Computed values

At the one-shot HSE06 on r²SCAN+rVV10 orbitals and geometries level, a free-standing (110) film of 4 cation layers cut from tetragonal (P42/nmc) HfO2 (indexed on a 3.6 × 3.6 × 5.2 Å cell, with 2 H2O taken up on each face per 26 Å² cell) (remark: not checked against measurements; sensitive to the arrangement of H; the k-mesh can miss a band edge) shows a mean IE of the two faces of 6.63 eV, an average electron affinity (EA) of the top and bottom surfaces of 0.63 eV and a calculated VBM–CBM gap (counting any surface states) of 6.00 eV.